First-principles data

| crystal | case | method | remark | result |
|---|---|---|---|---|
| isolated slab with 5 metal-atom layers built from bulk P21/c Hf0.5Zr0.5O2 in the (010) orientation | Hf and Zr in alternate planes, bare | r²SCAN+rVV10 | not checked against measurements | mean bond distance from surface O to its 2 nearest-neighbor cations 1.98 Å; mean Bader charge of 2-coordinate oxygen at the surface -1.24 e; mean bond distance from surface O to its 4 nearest-neighbor cations 2.22 Å; mean Bader charge of 4-coordinate oxygen at the surface -1.37 e |
| freestanding TiO2 thin film with (001) surfaces and 6 cation layers derived from the orthorhombic α-PbO2-type structure (Pbcn) | indexed on a 4.5 × 5.5 × 4.9 Å cell, 2×1 cell, with 3 H2O taken up on each face per 50 Å² cell | r²SCAN+rVV10 | not checked against measurements | mean bond distance from surface O to its 2 nearest-neighbor cations 1.86 Å; mean Bader charge of 2-coordinate oxygen at the surface -1.13 e; mean bond distance from surface O to its 3 nearest-neighbor cations 1.99 Å; mean Bader charge of 3-coordinate oxygen at the surface -1.20 e; mean d(M–OH) for surface OH bonded to 1 cation 1.94 Å; average Bader charge of surface OH bonded to 1 cation -0.63 e |